With rev-vdW-DF2, we obtain for Zr-site vanadium in TiZrS3Se (space group P3m1) (1 in 4) a unit-cell parameter a of 3.499 Å, a lattice parameter c of 11.65 Å, an average of the 6 shortest interatomic distances from the doping site of 2.408 Å and a volume change per atom of -3.543 %.
Calculations on the TiSi(100) surface (space group Cmmm) (9.1 Å film) with DFT (PBEsol) (remark: doubtful) yield a density of states N(E) averaged over approximately EF ± 0.2 eV of 0.779 states/eV per atom.
With MACE-MPA-0 (machine-learned potential), we obtain for the NaCl-type BaS(110) surface (6.7 Å film) a surface energy σ of 0.72 J/m².
Calculations on HfTiGe2Si2 (space group F222) with DFT (PBE) yield a density of states N(E) averaged over approximately EF ± 0.4 eV of 0.333 states/eV per atom.
Calculations on an isolated sheet of WSSe (space group R3m) (2 layers) with HSE06@PBE (remark: doubtful) yield an E_vac − E_CBM of 4.26 eV.
With PET-OMAD-S (machine-learned potential), we obtain for a neutral Ti vacancy (next to 8 Al and 4 Co) in Ti2Co3Al3 (space group P-4m2) (32-atom cell, from the pure elements) an E_f of 1.54 eV.
With DFT (PBE), we obtain for In2Ga2AlSb2As3 (space group Cm) a ρ_calc of 5.053 g/cc, an average nearest-neighbor distance of 2.566 Å, a unit-cell parameter a of 14.31 Å, a unit cell dimension b of 4.320 Å, a lattice parameter c of 10.54 Å and an angle between the a and c axes of the conventional cell of 119.3 deg.
With PBE+D3(BJ), we obtain for a neutral As vacancy in Ga4AsN3 (space group P-43m) (32-atom cell, from the pure elements) (remark: doubtful: it includes the strain energy of another functional's geometry) an E_f of 0.65 eV.